At the HSE12 level, ordered Ga₀.₆₂₅Al₀.₃₇₅N (space group R3m) shows a calculated largest spacing between adjacent energy levels near the Fermi level of 3.951 eV and a calculated electronic gap between occupied and empty levels of 3.951 eV. At the DFT (PBEsol) level, Cr_Mo in a sheet of MoTe₂ (1 out of 12) shows a calculated largest spacing between adjacent energy levels near the Fermi level of 0.948 eV and a calculated electronic gap between occupied and empty levels of 0.948 eV. According to r2SCAN meta-GGA, C_P (site 2 of 2) in GaAl₆P₄As₃ (space group Imm2) (1 out of 8) has a calculated largest spacing between adjacent energy levels near the Fermi level of 1.360 eV and a calculated electronic gap between occupied and empty levels of 0.000 eV. According to HSE06 hybrid DFT, ZnGaAlSe3Te (space group P1) has a calculated largest spacing between adjacent energy levels near the Fermi level of 2.581 eV and a calculated electronic gap between occupied and empty levels of 2.581 eV.